DFT results

## Si4CGe3 (space group P3m1)
hybrid DFT (HSE06) results
mean density of states in a window of roughly ±0.2 eV centred on EF: 0.077 states/eV per atom

## orthorhombic ordered LaCuAl0.5Ga2.5 (space group #38), -2.4% uniaxial strain along [001]
hybrid DFT (HSE06) results
mean density of states in a window of roughly ±0.2 eV centred on EF: 0.312 states/eV per atom
E_strained − E_unstrained: 3.296 meV per atom
uniaxial stress (tension positive): -2.179 GPa

## Mn2C (space group P63/mmc), on the lattice of Mn2N
revTPSS results
mean density of states in a window of roughly ±0.2 eV centred on EF: 0.493 states/eV per atom

## CTe2 (space group Cmce), at 3 GPa
rVV10 results
mean density of states in a window of roughly ±0.2 eV centred on EF: 0.135 states/eV per atom

## hexagonal Zr5Ta (space group #189)
LDA (VWN) results
mean density of states in a window of roughly ±0.2 eV centred on EF: 1.420 states/eV per atom

## orthorhombic TaSi3C4 (space group #38), at 3 GPa
GFN1-xTB (tight binding) results
mean density of states in a window of roughly ±0.2 eV centred on EF: 0.517 states/eV per atom

## tetragonal V2Rh3 (space group #139), on the lattice of V2Pd3
DFT (r2SCAN) results
mean density of states in a window of roughly ±0.2 eV centred on EF: 1.247 states/eV per atom

## orthorhombic Nb2Ru5Ir (space group #47)
DFT (PBEsol) results
mean density of states in a window of roughly ±0.2 eV centred on EF: 1.032 states/eV per atom

## tetragonal RbGeO (space group #139)
DFT (r2SCAN) results
mean density of states in a window of roughly ±0.2 eV centred on EF: 0.172 states/eV per atom

## tetragonal ScV2In4 (space group #139), at 8 GPa
DFT-LDA results
mean density of states in a window of roughly ±0.2 eV centred on EF: 0.649 states/eV per atom

## tetragonal Hf2RhCu3 (space group #99)
DFT (r2SCAN) results
mean density of states in a window of roughly ±0.2 eV centred on EF: 0.459 states/eV per atom

## rhombohedral Co3Ni3Pt2 (space group #160)
BEEF-vdW results
mean density of states in a window of roughly ±0.2 eV centred on EF: 1.477 states/eV per atom
electron spin polarization in an energy window around EF: -78.38 %
maximum site-projected spin moment: 1.938 Bohr magnetons